When PbZrP2O8 (P-3m1) (on the lattice of BaZrP2O8) is calculated with DFT (LDA), the theoretical energy gap is 4.0 eV.
When Ta3Pd (Pm-3n) is calculated with DFT (LDA) (remark: without LO-TO splitting), the highest optical phonon frequency at Γ is 245 cm⁻¹.
We ran DFT-PBEsol on barium titanium nitride (BaTiN2) (I-42d, no. 122) and found that its elastic stiffness coefficient c13 is 81.48 GPa, its elastic stiffness coefficient c33 is 100.7 GPa, its elastic stiffness coefficient c44 is 35.36 GPa, its Poisson's ratio from the Hill-averaged bulk and shear moduli is 0.350, its polycrystalline P-wave velocity is 5.256 km s⁻¹ and its polycrystalline shear wave velocity is 2.526 km s⁻¹.
When AlB2N3 (P63mc, no. 186) is calculated with DFT-r2SCAN, the lowest zone-centre optic mode frequency (negative when imaginary) is 130.0 cm⁻¹, the mean phonon thermal conductivity κ_ph at a temperature of 300 K is 86.80 W/m-K, the lattice contribution to the thermal conductivity normal to the c axis at room temperature is 100.4 W/m-K, the lattice thermal conductivity in the c direction at room temperature is 59.54 W/m-K and the isotropic average of the lattice thermal conductivity tensor at room temperature in the absence of isotopic disorder is 91.57 W/m-K.
We ran DFT-r2SCAN on ScPt2Al intermetallic (P63/mmc, no. 194) and found that its 300 K lattice-scattering resistivity in the basal plane is 21.96 μΩ·cm, its c-axis ρ_e-ph at room temperature is 38.26 μΩ·cm, its electron-phonon coupling constant λ is 0.540 and its mean free path of electrons at room temperature is 5.833 nm.
When delta′-NbN (uniaxially strained by +1.6% along [0001]) is calculated with r2SCAN+rVV10, the density of states within about 0.2 eV of the Fermi energy is 0.180 states/eV per atom, the mean Fermi speed is 4.191 10⁵ m/s, the strain energy is 4.687 meV atom⁻¹ and the uniaxial stress σ (positive in tension) is 9.824 GPa.
We ran DFT-r2SCAN on ZrTiSi (I4/mmm) and found that its volume is 18 Å3/atom.
We ran BLYP on Y4RuNi (I422) and found that its theoretical energy gap is 0.0 eV.
We ran SCAN on PtCoNi2Si2 (P4mm) (remark: doubtful: it includes the strain energy of another functional's geometry) and found that its formation energy from the elements is -0.5 eV atom⁻¹.
When TiSiC2 (P3m1) (at 12 GPa) is calculated with PBEsol+DMFT, the largest screened d-shell local moment in the paramagnetic phase is 0.000 μ_B and the largest instantaneous d-shell magnetic moment is 1.467 μ_B.
We ran BLYP on nickel platinum bromide (NiPtBr6) (R-3, no. 148) (remark: not the ground state) and found that its maximum site-projected spin moment is 1.186 μ_B.
We ran DFT-HSE06 on ZrCo4Sn intermetallic (F-43m, no. 216) and found that its net magnetization is 1.0 Bohr magnetons per atom.
We ran TM on Al4NPAs2 (P-42m) (-1% biaxial strain in the (001) plane) and found that its density of states within about 0.2 eV of the Fermi energy is 0.033 states/eV per atom, its strain energy is 1.697 meV atom⁻¹ and its mean in-plane stress σ_∥ (positive = tensile) is -1.459 GPa.
When K2InGaS4 (I-4) is calculated with DFT-r2SCAN, the crystal density is 3.000 g/cm³, the nearest-neighbor distance averaged over all atoms is 2.525 Å, the cell parameter a is 7.071 Å, the c-axis length is 8.658 Å and the average distance from the K site to its 4 nearest neighbors is 3.150 Å.
When Zr5TiSn2 (I4/mmm) (+1.5% shear strain between [001] and [110]) is calculated with LDA (VWN), the density of states within about 0.2 eV of the Fermi energy is 1.340 states/eV per atom.
When YAP (YAlO3) (uniaxially strained by +2.4% along [100]) is calculated with DFT-r2SCAN, the strain energy is 4.351 meV atom⁻¹ and the uniaxial stress σ (positive in tension) is 5.670 GPa.
We ran DFT (LDA) on rubidium copper gold carbide (Rb2CuAuC4) (Pmmm, no. 47) (at p = 1.5 GPa) (remark: doubtful: it relaxed to a cell whose proportions differ from the given one's by over 8%) and found that its theoretical smallest valence-to-conduction band gap at the same k-point is 1.296 eV.
When ZrNi2Cu intermetallic (P4/mmm, no. 123) is calculated with DFT-PBEsol, the elastic stiffness coefficient c13 is 110.6 GPa, the elastic stiffness coefficient c33 is 316.9 GPa, the elastic stiffness coefficient c44 is 63.86 GPa, the Drude plasma energy ħω_p averaged over directions is 4.196 eV, the basal-plane Drude plasma energy ħω_p is 4.642 eV and the c-axis Drude plasma frequency is 3.115 eV.
When Nb5Pd (Cmmm) (-2% biaxial strain in the (010) plane) is calculated with DFT-HSE06, the theoretical energy gap is 0.0 eV.
We ran r2SCAN+rVV10 on Ge3SSe5 (P3m1, no. 156) and found that its bulk elastic modulus is 38 GPa.
We ran MACE-MPA-0 (machine-learned potential) on Ba3Zn3AsP2H3 (R3, no. 146) and found that its formation energy from the elements is -0.7 eV atom⁻¹.
When Li2SrGeSe2S2 (Fmm2) is calculated with r2SCAN+SOC, the hole eff. mass (directional harmonic avg.) is 0.766 m₀.
We ran DFT-r2SCAN on magnesium mercury zinc telluride (MgHg2ZnTe4) (R3m, no. 160) and found that its lowest zone-centre optic mode frequency (negative when imaginary) is 18.55 cm⁻¹.
When ZrTaPd10 intermetallic (C2/m, no. 12) is calculated with PET-OMat-S (machine-learned potential), the bulk elastic modulus is 172 GPa.